GGA-PBEsol predicts that Ga4As3Bi [Pmm2] (-0.75% biaxial strain in the (001) plane) has an electronic density of states near the Fermi level (within about 0.2 eV) of 0.023 states/eV per atom, an elastic strain energy of 0.948 meV/atom and a mean in-plane stress (negative in compression) of -0.741 GPa.
r²SCAN gives hexagonal close-packed Mg (at 0.5 GPa) an electronic density of states near the Fermi level (within about 0.2 eV) of 0.382 states/eV per atom, a direction-averaged Drude plasma frequency of 7.392 eV, an in-plane Drude plasma frequency of 7.165 eV, a free-carrier plasma energy in the c direction of 7.827 eV, a direction-averaged resistivity scaling figure of merit (ρ_0λ) of 10.43 10⁻¹⁶ Ω m² and a basal-plane ρλ of 10.91 10⁻¹⁶ Ω m².